Simulation summary

At the rev-vdW-DF2 level, TaTiCo4Al4 (space group Cmmm, orthorhombic) (remark: doubtful: it includes the strain energy of another functional's geometry) shows a mixing energy relative to TiCo2Al2 and TaCo2Al2 in the I4/mmm structure of -6.520 meV/atom.